[r2SCAN] tetragonal TiCoNi2Ge2 (#99): computed band gap = 0.00 eV
[evGW0@r2SCAN] orthorhombic AuNCO (#63): computed band gap = 2.19 eV